First-principles data

crystal, symmetry, method, spectral reflectance R(λ) at 450 nm [%], spectral reflectance R(λ) at 550 nm [%], spectral reflectance R(λ) at 633 nm [%], spectral reflectance R(λ) at 650 nm [%]
tetragonal YMgAl2 intermetallic, "P4/mmm, No. 123", DFT-r2SCAN, 63, 60, 58, 58